Simulation summary

With EV93, we obtain for Ag2SiTe4Zn in I-42m, No. 121 a hole mass (harmonic mean over directions) of 0.212 m_e. Calculations on BiGd2O2 in I4/mmm, No. 139 ((001)-plane biaxial strain: +2%) with CHGNet 0.3.0 (machine-learned potential) yield an energy relative to the unstrained cell of 6.653 meV/atom and a mean in-plane stress, positive in tension of 2.391 GPa. Calculations on BeHgS2 in I-42d with TPSS yield a formation energy of -0.57 eV/atom. Calculations on BiLuO4 in C2/c, No. 15 (lattice fixed to that of ScBiO4) with M06-SX yield a calculated smallest direct gap of 2.966 eV. Calculations on CuRuTi2 in P4/mmm, No. 123 with DFT-PBEsol yield a Drude plasma energy (along c) of 4.986 eV, a resistivity times mean free path, ρλ (mean over directions) of 8.665 10⁻¹⁶ Ω m², a resistivity times mean free path, ρλ (in the basal plane) of 9.167 10⁻¹⁶ Ω m², a resistivity times mean free path, ρλ (along c) of 7.811 10⁻¹⁶ Ω m², a Poisson's ratio (Hill average) of 0.368 and a longitudinal speed of sound in a polycrystal of 5.801 km/s. With TASK, we obtain for B3InN4 in P-43m, No. 215 an electron effective mass of 0.81 m_e. Calculations on K4Sb2Zn in R-3m, No. 166 ((10-10)-plane biaxial strain: +1%) with vdW-DF-cx yield an energy relative to the unstrained cell of 0.856 meV/atom and a mean in-plane stress, positive in tension of 0.319 GPa. With DFT (LDA), we obtain for CaMgPd2O6 in Amm2 a calculated band gap of 0.86 eV.